MACE-MPA-0 (machine-learned potential) predicts that Fe6InGe [P4/mmm, tetragonal] has a Voigt–Reuss–Hill shear modulus of 54.43 GPa, a Young's modulus (Voigt–Reuss–Hill average) of 146.4 GPa, a C11 of 199.9 GPa, a C12 of 127.4 GPa, a C13 of 146.7 GPa and a C33 of 170.7 GPa. PET-MAD-S 1.6 (machine-learned potential) predicts that Nb3AlN [Cmcm, orthorhombic] has a Voigt–Reuss–Hill shear modulus of 84.95 GPa, a Young's modulus (Voigt–Reuss–Hill average) of 221.1 GPa, a VRH Poisson's ratio of 0.302, a speed of sound (longitudinal, polycrystalline) of 6.414 km s⁻¹, a transverse wave speed c_T in a polycrystalline solid of 3.419 km s⁻¹ and a θ_D from the mean sound velocity of 465.2 K. PET-OMAD-S (machine-learned potential) gives Zr2V2Si3 [C2/m, monoclinic] a Voigt–Reuss–Hill shear modulus of 78.49 GPa, a Young's modulus (Voigt–Reuss–Hill average) of 200.2 GPa, a VRH Poisson's ratio of 0.275, a speed of sound (longitudinal, polycrystalline) of 6.709 km s⁻¹, a transverse wave speed c_T in a polycrystalline solid of 3.735 km s⁻¹ and a θ_D from the mean sound velocity of 496.2 K. MACE-MPA-0 (machine-learned potential) predicts that Hf2W2N3 [Imm2] has a Voigt–Reuss–Hill shear modulus of 97.53 GPa, a Young's modulus (Voigt–Reuss–Hill average) of 260.2 GPa, a VRH Poisson's ratio of 0.334, a speed of sound (longitudinal, polycrystalline) of 5.115 km s⁻¹, a transverse wave speed c_T in a polycrystalline solid of 2.554 km s⁻¹ and a θ_D from the mean sound velocity of 371.0 K. rVV10 predicts that YAgSe2 [R-3m, rhombohedral] has a Voigt–Reuss–Hill shear modulus of 15.93 GPa, a Young's modulus (Voigt–Reuss–Hill average) of 43.88 GPa, a C11 of 105.6 GPa, a C12 of 44.87 GPa and a C13 of 44.08 GPa. PET-MAD-S 1.6 (machine-learned potential) predicts that Al4NP2As [P3m1, trigonal] has a Voigt–Reuss–Hill shear modulus of 45.55 GPa, a Young's modulus (Voigt–Reuss–Hill average) of 117.4 GPa, a C11 of 144.0 GPa, a C12 of 69.10 GPa, a C13 of 52.60 GPa and a C33 of 197.7 GPa. SevenNet-l3i5 (machine-learned potential) predicts that YLu3Cu4C4 [Cmmm, orthorhombic] has a Voigt–Reuss–Hill shear modulus of 49.97 GPa, a Young's modulus (Voigt–Reuss–Hill average) of 133.0 GPa, a highest zone-center phonon frequency of the computed cell of 838.1 1/cm, a relative energy E_rel (reference: I-42m ordering) of 1.050 meV atom⁻¹, a VRH Poisson's ratio of 0.331 and a speed of sound (longitudinal, polycrystalline) of 4.914 km s⁻¹. DFT-r2SCAN predicts that Cs2SrClI3 [Immm, orthorhombic] has a Voigt–Reuss–Hill shear modulus of 5.21 GPa, a Young's modulus (Voigt–Reuss–Hill average) of 13.79 GPa, a VRH Poisson's ratio of 0.322, a speed of sound (longitudinal, polycrystalline) of 2.354 km s⁻¹ and a transverse wave speed c_T in a polycrystalline solid of 1.205 km s⁻¹. SevenNet-0 (machine-learned potential) predicts that ReRu3 [P63/mmc, hexagonal] has a Voigt–Reuss–Hill shear modulus of 43.33 GPa, a Young's modulus (Voigt–Reuss–Hill average) of 124.5 GPa, a C11 of 386.3 GPa, a C12 of 291.6 GPa, a C13 of 291.1 GPa and a C33 of 416.2 GPa. DFT-r2SCAN gives CsLi2I3 [P-4m2, tetragonal] a Voigt–Reuss–Hill shear modulus of 6.98 GPa, a Young's modulus (Voigt–Reuss–Hill average) of 18.03 GPa, a C11 of 25.04 GPa, a C12 of 6.83 GPa and a C13 of 11.42 GPa. PET-OMat-S (machine-learned potential) gives KCaSbBr2Cl4 [C2, monoclinic] a Voigt–Reuss–Hill shear modulus of 4.75 GPa, a Young's modulus (Voigt–Reuss–Hill average) of 12.60 GPa, a VRH Poisson's ratio of 0.328, a speed of sound (longitudinal, polycrystalline) of 2.646 km s⁻¹, a transverse wave speed c_T in a polycrystalline solid of 1.340 km s⁻¹ and a θ_D from the mean sound velocity of 136.6 K. DFT-PBEsol gives CsCrP2S7 [C2, monoclinic] a Voigt–Reuss–Hill shear modulus of 7.03 GPa, a Young's modulus (Voigt–Reuss–Hill average) of 18.30 GPa, a highest spin moment of any atom of 2.654 Bohr magnetons, a VRH Poisson's ratio of 0.301, a speed of sound (longitudinal, polycrystalline) of 2.952 km s⁻¹ and a transverse wave speed c_T in a polycrystalline solid of 1.575 km s⁻¹.